DFT results

crystal & system & theory & remark & result \\
\hline
Si0.5Ge0.5(100)-(2×1), with one Cl on each dimer atom & one impact of a neutral 50 eV Ar atom, incident at 75° from the normal, on a line that passes 1.96 Å from Cl 2.0 Å above the top and 1.78 Å from Cl 1.9 Å above the top, slab at 0 K, depths below the host's highest atom, negative above it & r2SCAN molecular dynamics & one trajectory, not a mean & shortest projectile–atom distance in the 25.9 fs snapshot 3.06 angstrom; shortest projectile–atom distance in the 30.1 fs snapshot 2.59 angstrom; shortest projectile–atom distance in the 39.4 fs snapshot 2.08 angstrom; shortest projectile–atom distance in the 51.4 fs snapshot 2.72 angstrom; shortest projectile–atom distance in the 81.6 fs snapshot 2.91 angstrom; shortest projectile–atom distance in the 112 fs snapshot 2.96 angstrom \\
GaN(0001), with three Cl for every four top Ga atoms & one impact of a neutral 35 eV Ar atom, incident along the normal, on a line that passes 1.42 Å from Cl 1.8 Å above the top and 0.16 Å from Ga 0.1 Å below the top, slab at 0 K, depths below the host's highest atom, negative above it & r2SCAN molecular dynamics & one trajectory, not a mean & shortest projectile–atom distance in the 1 fs snapshot 3.67 angstrom; shortest projectile–atom distance in the 6 fs snapshot 3.08 angstrom; shortest projectile–atom distance in the 11 fs snapshot 2.53 angstrom; shortest projectile–atom distance in the 16.2 fs snapshot 2.06 angstrom; shortest projectile–atom distance in the 21.7 fs snapshot 1.83 angstrom; shortest projectile–atom distance in the 28 fs snapshot 2.07 angstrom \\